DFT results

r2SCAN+rVV10 run on monoclinic AlO9V3 [No. 15] finished: net magnetic moment μ = 0.00 μ_B/atom
DFT (PBEsol) run on monoclinic GeSc6Se5 [No. 12] finished: net magnetic moment μ = 0.00 μ_B/atom
r2SCAN+rVV10 run on tetragonal AlCuGeS4 [No. 82] finished: net magnetic moment μ = 0.00 μ_B/atom
DFT (r2SCAN) run on Cd11In [I41/amd] finished: net magnetic moment μ = 0.00 μ_B/atom
DFT (r2SCAN) run on hexagonal Al5C3N [No. 194] finished: net magnetic moment μ = 0.00 μ_B/atom
DFT (r2SCAN) run on orthorhombic In2O2Sc5 [No. 74] (remark: the magnetic order is undecided) finished: net magnetic moment μ = 0.06 μ_B/atom
DFT (r2SCAN) run on trigonal Ru3YZr2 [No. 164] finished: net magnetic moment μ = 0.00 μ_B/atom
hybrid DFT (HSE06) run on DyTaO4 [C2/c] (remark: 4f moments left out) finished: net magnetic moment μ = 0.00 μ_B/atom
DFT (r2SCAN) run on monoclinic Se3Ta2 [No. 11] finished: net magnetic moment μ = 0.00 μ_B/atom
DFT (r2SCAN) run on orthorhombic GaY [No. 63] finished: net magnetic moment μ = 0.12 μ_B/atom
DFT (r2SCAN) run on orthorhombic Ga2Zr [No. 65] finished: net magnetic moment μ = 0.00 μ_B/atom
HSE06+D3 run on tetragonal InNaTe4Zn2 [No. 121] finished: net magnetic moment μ = 0.00 μ_B/atom
DFT (r2SCAN) run on orthorhombic B4Fe2Ti [No. 71] (remark: the magnetic order is undecided) finished: net magnetic moment μ = 0.63 μ_B/atom
DFT (PBEsol) run on orthorhombic Ga2Sc7Te2 [No. 44] finished: net magnetic moment μ = 0.00 μ_B/atom
r2SCAN+U run on orthorhombic CaFe2O12Ti4Zn [No. 71] (remark: the magnetic order is undecided) finished: net magnetic moment μ = 0.40 μ_B/atom
DFT (PBEsol) run on tetragonal GaO4P [No. 82] finished: net magnetic moment μ = 0.00 μ_B/atom